compound, system, theory, remark, result
Ru(0001) with 1.0×10¹⁴ Cl/cm² on its terrace, "etch step *RuO2 + *Cl → RuO2Cl(g) (the Ru is an adatom, and takes Cl from the terrace), in-plane supercell area: 1.01 nm2", transition-state theory on RPBE//r²SCAN+rVV10, not checked against measurements; a structure isn't fully relaxed; its electronic state is in doubt; the products lie above the transition state, "log10 of the rate constant of crossing the barrier in s⁻¹ (from the start of the path, 25 °C) -3.8; log10 of the rate constant of crossing the barrier in s⁻¹ (from the start of the path, 250 °C) 3.7; log10 of the rate constant of crossing the barrier in s⁻¹ (from the start of the path, 600 °C) 7.7"
La-doped anatase TiO2 with 2 La on the Ti sublattice and 2 H at interstitial sites per 8 f.u., "minimum-energy configuration among those examined, no residual stress, sp. gr. P-1, anatase parent-cell axes (a ≤ b), monodomain at constant strain and 0 K", DFT (LDA), the same calculation in r2SCAN+rVV10 missed its lab check; the anatase cell is partly reconstructed, mean static permittivity 22.3; static permittivity along a 25.3; static permittivity along b 25.4; static permittivity along c 16.2
substitutional B at the Sc site 2.6 Å below the Al/Sc-terminated Al3Sc(111) surface, B displaced from the lattice site after relaxation, BEEF-vdW on rescaled rev-vdW-DF2 geometries, the same calculation in rev-vdW-DF2 missed its lab check on pure metals, "substitution energy (B taken from gaseous BH3 minus 3/2 H2, Sc returned to solid Sc) 2.55 eV; segregation energy (from the like site 4.9 Å deep, negative if this site is favored) -0.45 eV"
"bare CoSi2(111), ending in a Si-Co-Si trilayer", "surface Co atom (bonded to 7 Si, and to Hf of the adsorbate; 0.5 Å below the adsorbate-free surface's top heavy atom) beside intact adsorbed HfCl4, coverage 0.91 per nm²", PBEsol ΔSCF on r²SCAN+rVV10 geometries, "its lab check passed, but had no case like this; at best metastable, as a reacted form is lower", core-level Co 2p3/2 binding-energy shift (relative to the substrate's own line) 0.15 eV
amorphous Al2O3 with 7.2 OH per 100 Å² of surface, "HfI4 adsorbed, cell footprint 1.11 nm², gas pressure set to 10 Pa", transition-state theory on r²SCAN+rVV10, not checked against measurements; includes a surface proton's move; one patch of a glass that a learned potential made; the slab has a lower form, "log10 of the equilibrium fractional coverage by the intact molecule, ignoring reactions (250 °C) 0.0"
"SiFI2_ad → SiFI_ad + I_ad on δ-Ni2Si (100) (Ni-terminated, axes b < a < c)", -, harmonic transition-state theory on r²SCAN+rVV10//rev-vdW-DF2, "the same calculation in rev-vdW-DF2 missed its lab check on barriers; no saddle, as the path falls straight to the products", log10 of the forward rate constant in s⁻¹ (200 °C) 11.3; log10 of the forward rate constant in s⁻¹ (300 °C) 11.5; log10 of the forward rate constant in s⁻¹ (400 °C) 11.6
bare W(110) surface, "bis(cyclopentadienyl)dimethylhafnium adsorbed on a full inhibitor layer of 3-hexyne (bound by hexyne → C6H9* + ½ H2; 3.4 per nm²), less one molecule per cell,, 1.48 nm² periodic slab model", r²SCAN+rVV10, -, shortest distance from the molecule's H to an inhibitor's H 2.10 Å; height of the precursor's Hf above the undisturbed layer's top heavy atom 2.0 Å; net Bader charge of the adsorbed molecule -0.01 e
wet-etch step in which HCl in water breaks the V-O bond of the V2O5 cluster model VO(OH)2-OVO(OH)2, "with 3 extra waters treated explicitly, 1 mol L⁻¹ preassembled etchant, metal first coordinates the incoming group", ωB97M-V/C-PCM//B3LYP-D4, "this method missed its lab check; includes the metal's uptake of water; the metal may hold too few waters; forms with a further bridge, which can be much lower, were left out", "Gibbs energy of the reactant complex relative to the separated reactants (25 °C) 27.9 kJ/mol; Gibbs energy of the first transition state relative to the separated reactants (V-Cl forms and H transfer, 25 °C) 53.5 kJ/mol; Gibbs energy of the intermediate relative to the separated reactants (with the bond whole and a new group other than water on the metal, 25 °C) 45.5 kJ/mol; Gibbs energy of the second transition state relative to the separated reactants (V-O breaks, 25 °C) 49.7 kJ/mol; Gibbs energy of the product complex relative to the separated reactants (25 °C) 33.1 kJ/mol"
antimony adatom on a free-standing trigonal-prismatic (2H) MoTe2 monolayer, -, DFT-HSE06, the defect holds the carrier little better than the perfect sheet does; a charge is only barely stable; such values missed their lab check, transition level above valence band (0/-1) 1.47 eV; transition level below conduction band (0/-1) 0.10 eV; transition level relative to the vacuum level (0/-1) -3.74 eV
amorphous HfO2 with 6.7 OH per nm², "surface Hf atom (bonded to 6 O, and to N of the adsorbate; 3.3 Å below the adsorbate-free surface's top heavy atom) beside intact adsorbed N2O, coverage 0.84 per nm²", r²SCAN+rVV10, "one small patch, and a learned potential made the glass", shortest bond length Hf-O 1.97 Å; longest bond length Hf-O 2.25 Å; bond length Hf-N (to the adsorbate) 2.83 Å
free pair of neutral aluminum and hafnium atoms, lowest-energy electronic state found, scalar-relativistic r²SCAN, -, energy of the next electron configuration found above the lowest (1.5 Å apart) 0.74 eV; energy of the next electron configuration found above the lowest (1.8 Å apart) 0.61 eV; energy of the next electron configuration found above the lowest (2 Å apart) 0.10 eV; energy of the next electron configuration found above the lowest (2.2 Å apart) 0.10 eV; energy of the next electron configuration found above the lowest (2.4 Å apart) 0.15 eV
gas-phase reaction AsH2(NHMe) → AsH + MeNH2, -, ωB97M-V//PBE0-D3(BJ), not checked against measurements, reaction enthalpy at 298 K 121.9 kJ/mol; Gibbs energy of reaction at 298 K and 1 bar 79 kJ/mol; Gibbs energy of reaction at 500 K and 1 bar 50 kJ/mol; Gibbs energy of reaction at 700 K and 1 bar 21 kJ/mol
polar orthorhombic (Pca21) HfO2 with Sr on 3.12% of the cation sites and compensating vacancies on 1.56% of the O sites, "(001) film at -1% biaxial strain, one quasi-random Hf31SrO63 cell, uniform polarization reversal with oxygen crossing the cation planes, through Pbcm", r²SCAN+rVV10, -, volume per cation site (at the transition state) 32.48 Å³; theoretical band gap (at the transition state) 3.87 eV
product complex (PC) for the silylation NbI5(g) + Si2H6(g) → Nb(SiH3)I4(g) + SiH3I(g), singlet state, ωB97X-D3(BJ), -, Si-I distance (bond that the reaction forms) 2.45 Å; Si-I Mayer bond order (bond that the reaction forms) 1.04
GaSb, carbon interstitial (C_i), r²SCAN+rVV10, -, "distance from the C atom to its nearest neighbour, Ga (charge +1) 1.92 Å; distance from the C atom to its nearest neighbour, Ga (charge 0) 1.96 Å; distance from the C atom to its nearest neighbour, Ga (charge -1) 1.98 Å"
monoclinic Ga2O3, "tin-carbon pair (SnGa–CO), charge +1, at a 3-fold site of O and a 6-fold site of Ga, Cs symmetry", HSE06 at r²SCAN's lattice, -, bond length C-O (at the defect) 1.546 Å
α-cristobalite SiO2(101) terminated by 4.9 non-geminal single silanol groups per nm², "reaction O-HfCl3* + H2S → O-HfCl2(SH)* + HCl (co-reactant's ligand exchange; following O-H* + HfCl4 → O-HfCl3* + HCl; the grafted Hf is bonded to one O and one OH of the surface), 1.63 nm² simulation cell", r²SCAN+rVV10, -, length of the new Hf-S bond in the product 2.46 Å; length of the new H-O bond in the product 0.97 Å
H-passivated Si(100)-2×1 with each dimer atom bonded to one H, "reaction Si-H* + Hf(NEtMe)4 → Si-NEtMe* + HfH(NEtMe)3 (Hf(NEtMe)4 = tetrakis(ethylmethylamido)hafnium), cell footprint 1.18 nm², gas pressure set to 10 Pa", transition-state theory on HSE06-D3(BJ)//r²SCAN+rVV10, "r2SCAN+rVV10 missed its lab check on sticking probabilities; a higher saddle may lie on the way; an unconfirmed saddle; crowded by its periodic images; from a constrained structure, not a true saddle; with estimated vibrations", log10 of the rate constant of the reaction from the adsorbed state in s⁻¹ (250 °C) 1.2
one added water molecule (whole or as two hydroxyls) in amorphous In-Ga-Zn oxide (In:Ga:Zn = 4:2:3), "at a site beside a void where it rests at charge 0 as two hydroxyls, with O bonded to Zn at 2.00 Å, In at 2.28 Å, In at 2.30 Å, and O bonded to Ga at 1.92 Å, In at 2.25 Å", HISS, "a learned potential made the glass; not checked against measurements, and a related check on crystals missed; one site in one model", energy as two hydroxyls less that as the whole molecule -1.01 eV
rock salt-type GaN:Er (33.3% of cations), "fully relaxed, single Ga32Er16N48 SQS", HSE06 on r²SCAN+rVV10 geometries, the same calculation in r2SCAN+rVV10 missed its lab check, energy relative to the wurtzite phase 472.7 meV per formula unit
gaseous IrCp(CO)2, -, PBE0-D3(BJ), -, dipole moment 3.86 D; HOMO energy -6.08 eV; theoretical HOMO-LUMO gap 5.30 eV; zero-point energy 267.8 kJ/mol; standard entropy at 298 K 407 J/(mol K)
H interstitial in amorphous In-Ga-Zn-O (In:Ga:Zn = 10:1:1), "sample #6, 177 atoms", r²SCAN + transition-state theory, "a learned potential made the glass; the activation energy is too high, to judge by measurements", "log10 of the defect's diffusivity in cm²/s (charge +1, at 100 °C) -17.7; log10 of the defect's diffusivity in cm²/s (charge +1, at 200 °C) -14.1; log10 of the defect's diffusivity in cm²/s (charge +1, at 300 °C) -11.9; log10 of the defect's diffusivity in cm²/s (charge +1, at 400 °C) -10.3"
a-InGaZnO4 cooled at a rate of 3 × 10¹² K/s, "In atom (bonded to 6 O at 2.11 to 2.30 Å), quenched, defect-free, sample ID 7", HSE06 on r²SCAN geometries, "such values missed their lab check, which had only other elements; a learned potential made the glass; the sign means little, as η is near 1", quadrupole coupling C_Q of ¹¹⁵In -205 MHz
the aqueous cleavage of the Si-O bond of Si(OSiH3)(OH)2-OSiH3 (a cluster model of SiO2) by HF2⁻ with NH4⁺, "3 further explicit waters, etchant at 1 mol/L, its parts already together, associative path", ωB97M-V/SMD//B3LYP-D4, "this method missed its lab check; in ωB97M-V/SMD it lies below a neighboring minimum, so is no barrier from that side", "Gibbs energy of the second transition state relative to the separated reactants (H transfer, 25 °C) 36.6 kJ/mol; Gibbs energy of the third transition state relative to the separated reactants (Si-O breaks, 25 °C) 36.3 kJ/mol"